LDA run on ordered GeSe0.5Te0.5, two-dimensional crystal finished: reciprocal of the direction-averaged inverse hole effective mass = 0.125 m₀
rev-vdW-DF2 run on Nb3TeI7 (space group P3m1), uniaxial [11-20] strain of -1.6% (remark: doubtful) finished: reciprocal of the direction-averaged inverse hole effective mass = 1.935 m₀
r2SCAN+rVV10 run on PbGe2Cl6 (space group C2/m), uniaxial [100] strain of -2% finished: reciprocal of the direction-averaged inverse hole effective mass = 2.393 m₀
rVV10 run on PbSnS2 (space group Amm2), +1% biaxial strain in the (001) plane, other dimensions held finished: reciprocal of the direction-averaged inverse hole effective mass = 0.244 m₀, E(ε) − E(0) = 2.002 meV atom⁻¹, ⟨σ_∥⟩ (tension positive) = 1.199 GPa
r2SCAN run on Al4ZnAs4S (space group R3m) finished: reciprocal of the direction-averaged inverse hole effective mass = 0.338 m₀
rev-vdW-DF2 run on SiCl3 (space group R-3), -0.8% (0001) biaxial strain (remark: doubtful) finished: reciprocal of the direction-averaged inverse hole effective mass = 2.407 m₀
r2SCAN+D3(BJ) run on C12H10CuN12 (space group P-1), +0.75% (001) biaxial strain (remark: doubtful) finished: reciprocal of the direction-averaged inverse hole effective mass = 3.024 m₀
r2SCAN+D4 run on C9H5N (space group P-1) finished: reciprocal of the direction-averaged inverse hole effective mass = 3.284 m₀
LAK run on Ag2KPO4 (space group I-42m) finished: reciprocal of the direction-averaged inverse hole effective mass = 1.153 m₀
LDA run on TaRbI6 (space group R-3m) (remark: doubtful: the result may owe much to the strain of another method's geometry) finished: reciprocal of the direction-averaged inverse hole effective mass = 1.411 m₀
PBEsol run on Ca2SrTe3 (space group P-3m1) finished: reciprocal of the direction-averaged inverse hole effective mass = 0.309 m₀, G_VRH = 23.91 GPa, Young's modulus (Voigt–Reuss–Hill average) = 59.49 GPa, c11 = 68.53 GPa, c12 = 20.19 GPa
HSE06 run on C6H12O6Re2S2 (space group P-1) (remark: doubtful) finished: reciprocal of the direction-averaged inverse hole effective mass = 4.094 m₀